With rVV10, we obtain for a sheet of SnGeTe3 (space group P-31m) (1 layer) a ΔEf of -0.01 eV atom⁻¹.
Calculations on a nanosheet of monoclinic ZrMoS2Te2 (space group Cm, No. 8) (1 monolayer) with r2SCAN+D3(BJ) yield a ΔEf of -0.79 eV atom⁻¹.
With r²SCAN, we obtain for Ta4VMo (space group P4/mmm) a ΔEf of -0.06 eV atom⁻¹.
Calculations on orthorhombic Ir4CuPd3 (space group C222, No. 21) with r²SCAN yield a ΔEf of 0.13 eV atom⁻¹.
With HSE06, we obtain for YZnSn2 (space group P4/nmm) (remark: doubtful: it includes the strain energy of another functional's geometry) a ΔEf of -0.51 eV atom⁻¹.
Calculations on Hf4CN2 (space group P1) with r2SCAN+rVV10+SOC (remark: doubtful: it includes the strain energy of another functional's geometry) yield a ΔEf of -1.47 eV atom⁻¹.
With LDA, we obtain for hexagonal Ni3InBi (space group P-6m2, No. 187) (remark: doubtful: it includes the strain energy of another functional's geometry) a ΔEf of 0.12 eV atom⁻¹.
With GGA-PBEsol, we obtain for monoclinic Y6SbP2S3 (space group C2/m, No. 12) a ΔEf of -1.85 eV atom⁻¹.